DFT results

Crystal; System; Theory; Remark; ¹⁷O quadrupole coupling constant (C_Q) [MHz]; Quadrupolar asymmetry parameter η_Q
InGaZnO₄ quenched into the amorphous state at 3 K ps⁻¹; O atom (bonded to 2 In, 1 Ga and 1 Zn at 1.93 to 2.27 Å), quenched structure 5, no defects; r2SCAN meta-GGA; "such values missed their lab check; a learned potential made the glass"; -2.11; 0.40